{"compound": "gas-phase dissociative ionization e⁻ + Y(OH)(OEt)2 → Y(OEt)2⁺ + OH + 2 e⁻", "method": "PBE0-D3(BJ)//ωB97X-D3(BJ)", "remark": "not checked against measurements", "thermochemical threshold energy at 0 K [eV]": 10.43}
{"compound": "Se-doped AlP (F-43m, 6.25% of P sites substituted, 1.5×10²¹ cm⁻³)", "system": "non-SOC calculation, ordered array of neutral impurities, host at its undoped r2SCAN lattice constants", "method": "DFT-r2SCAN", "remark": "not checked against measurements", "Fermi level above the conduction band edge (undoped host with as many electrons in rigid bands) [eV]": 0.517, "density of states at the Fermi level (undoped host with as many electrons in rigid bands) [per eV per cm³]": 5.4e+21}
{"compound": "amorphous indium-zinc oxide (2:1 In:Zn)", "system": "In atom (bonded to 4 O at 2.03 to 2.15 Å), no defects, quench #8", "method": "DFT-r2SCAN", "remark": "such values missed their lab check, which had only other elements; a learned potential made the glass", "quadrupole coupling C_Q of ¹¹⁵In [MHz]": -329, "field-gradient asymmetry η": 0.48}
{"compound": "AlN:Li,P (16.7 and 16.7 cat%, respectively), layered hexagonal structure with the layers fixed flat", "system": "relaxed lattice parameters and positions (zero stress), one Al32Li8P8N48 SQS, no configurational averaging", "method": "DFT (LDA)", "remark": "not checked against measurements", "lattice constant a [Å]": 3.268, "lattice constant c [Å]": 4.048}
{"compound": "CH3CH(CH3)OH* dissociation to CH3C(CH3)OH* + H* on F/Rh(111) with 9.9 F atoms/nm²", "system": "slab area 1.01 × 10⁻¹⁴ cm² per cell", "method": "optB88-vdW//rev-vdW-DF2", "remark": "the same calculation in rev-vdW-DF2 missed its lab check on clean surfaces' barriers; the barrier may be too high, as the path starts above the reactants' lowest state; any barrier to entering the layer is left out; only an estimate, as no saddle converged", "energy of the transition state relative to the gas-phase reactant [eV]": -0.46}
{"compound": "clean NiSi(010) (Pnma setting, b the shortest axis)", "system": "O atom (bonded to C; one of 5 alike) of intact adsorbed Cr(CO)6, adsorbed at an areal density of 0.89/nm²", "method": "r²SCAN+rVV10", "remark": "the thin slab distorts; the surface is metastable, as it has a lower form; at best metastable, as a reacted form is lower", "bond length O-C [Å]": 1.14, "height above the adsorbate-free surface's top heavy atom [Å]": 3.8}
{"compound": "MoF5* dissociation to MoF4* + F* on O/Mo(110) with 10.7 O atoms/nm²", "system": "slab area 1.12 × 10⁻¹⁴ cm² per cell", "method": "rev-vdW-DF2", "remark": "this method missed its lab check on clean surfaces' barriers; the layer rearranges into a higher form than its reference, and a lower one may exist; an adsorbed state may be short-lived; it may split as it lands; the layer has a lower arrangement that the search missed; the barrier may be too high, as the path starts above the reactants' lowest state", "activation barrier from the adsorbed reactant [eV]": 0.99}
{"compound": "Mo2N (dimolybdenum nitride)", "space_group": "No. 141", "system": "interstitial Li (Li_i) diffusion", "method": "DFT-r2SCAN", "Bader charge of Li (in the lowest state) [e]": 0.79, "magnetic moment of Li (in the lowest state) [μB]": 0, "relaxation volume (in the lowest state) [Å³]": 10.2, "shortest Li-N distance (in the lowest state) [Å]": 1.98, "shortest Li-Mo distance (in the lowest state) [Å]": 2.12}